Calculated properties

When n-type conduction in GaZnAsS (R3m) is calculated with HSE06 with spin–orbit coupling, the Seebeck coefficient S at T = 600 K and doping concentration 1e+18 cm⁻³ is -336 uV/K, the Seebeck coefficient S at T = 600 K and doping concentration 1e+19 cm⁻³ is -158 uV/K and the Seebeck coefficient S at T = 600 K and doping concentration 1e+20 cm⁻³ is -81 uV/K.
When n-type conduction in Zn2BO4H (P21) is calculated with HSE06 with spin–orbit coupling, the Seebeck coefficient S at T = 600 K and doping concentration 1e+18 cm⁻³ is -488 uV/K, the Seebeck coefficient S at T = 600 K and doping concentration 1e+19 cm⁻³ is -293 uV/K and the Seebeck coefficient S at T = 600 K and doping concentration 1e+20 cm⁻³ is -121 uV/K.
We ran r²SCAN with spin–orbit coupling on electrons in NaSr3Be3(BO3)3F4 (R3m) and found that its Seebeck coefficient S at T = 600 K and doping concentration 1e+18 cm⁻³ is -503 uV/K, its Seebeck coefficient S at T = 600 K and doping concentration 1e+19 cm⁻³ is -307 uV/K and its Seebeck coefficient S at T = 600 K and doping concentration 1e+20 cm⁻³ is -131 uV/K.
When electrons in CdTe (P6422) is calculated with r²SCAN with spin–orbit coupling (remark: The undoped crystal's own electrons and holes change the coefficient by 10 μV/K or more up to 10¹⁸ per cm³ at 900 K, and the second set's often at heavier doping and lower temperature too. Those values hang on the gap, and on giving electrons and holes the same relaxation time. r2SCAN usually makes a gap too narrow. HSE06 gives these bands a gap of 0.81 eV), the Seebeck coefficient S at T = 600 K and doping concentration 1e+18 cm⁻³ is -253 uV/K and the Seebeck coefficient S at T = 600 K and doping concentration 1e+19 cm⁻³ is -100 uV/K.